Simulation summary

Q: What does HSE06 hybrid DFT give for CaPt4P6 [R-3]?
A: The calculated minimum direct band gap is 1.41 eV and the calculated E$_{gap}$ with SO coupling is 1.17 eV.

Q: What does r2SCANh give for CuK$_{4}$Cl$_{5}$ [C2/m]?
A: The total magnetic moment per atom is 0.0 μB per atom.

Q: What does r2SCAN meta-GGA give for ZrSi2-type LuGe$_{2}$?
A: The shear modulus G is 52 GPa and the elastic modulus (E) is 129 GPa.

Task: estimate the r2SCAN+rVV10 result for the In$_{2}$TlF$_{7}$ (010) surface [Cmmm].
Answer: γ$_{surf}$ 0.5 J m-2